First-principles data

Formula & Space group & Case & Method & Cell volume per atom [Å3/atom] \\
\hline
ZrRuC & P-62m & (11-20) biaxial strain, ε = +2.4% & PET-OMat-S (machine-learned potential) & 13.2 \\